Simulation summary

Task: estimate the DFT (r2SCAN) result for Ni migration by the interstitial mechanism in Ta4N5 [I4/m].
Answer: Bader charge of Ni (at the transition state) 0.19 e, magnetic moment of Ni (at the transition state) 0 μB, relaxation volume (at the transition state) 15.4 Å³ and shortest Ni-N distance (at the transition state) 1.77 Å

Task: estimate the DFT (r2SCAN) result for Ni interstitial in a-SnO₂ (+3 charge state, average over supercells) (remark: a learned potential made the glass).
Answer: Bader charge of Ni (at the start of migration) 1.44 e, net spin moment (at the start of migration) 1 μB, distance from Ni to its nearest atom (at the start of migration) 1.83 Å and strain energy of the glass (at the start of migration) 3.94 eV